Computed values

At the HSE06 level, Al at the Si position adjacent to Zr at the Si position (Al_Si–Zr_Si) in alpha-quartz SiO2 (most favourable atomic arrangement for each defect charge) (remark: the pair may not be bound; the supercell may bias an open shell's anisotropy; not checked against measurements) shows a transition level above the valence band top at a hydrostatic volume change of -1.5% (0/-1) of 1.588 eV, a transition level above the valence band top at a hydrostatic volume change of +1.5% (0/-1) of 1.553 eV, a transition level above the valence band top at -2% biaxial strain in the (001) plane (0/-1) of 1.603 eV, a transition level above the valence band top at +2% biaxial strain in the (001) plane (0/-1) of 1.541 eV, a transition level above the valence band top at -1% strain under uniaxial stress along [100] in the most favourable orientation (0/-1) of 1.574 eV and a transition level above the valence band top at +1% strain under uniaxial stress along [100] in the most favourable orientation (0/-1) of 1.556 eV.

At the HSE06 level, Ge on Zr's site next to Y on Zr's site in monoclinic ZrO2 [P21/c] (in its lowest form at each charge) (remark: the pair may not be bound; its two charges lie on unlike sites or axes; not checked against measurements) shows a transition level above the valence band top at a hydrostatic volume change of -1.5% (-1/-3) of 4.208 eV, a transition level above the valence band top at a hydrostatic volume change of +1.5% (-1/-3) of 3.956 eV, a transition level above the valence band top at -2% biaxial strain in the (001) plane (-1/-3) of 4.489 eV, a transition level above the valence band top at +2% biaxial strain in the (001) plane (-1/-3) of 3.725 eV, a transition level above the valence band top at -1% strain under uniaxial stress along [100] (-1/-3) of 4.149 eV and a transition level above the valence band top at +1% strain under uniaxial stress along [100] (-1/-3) of 3.995 eV.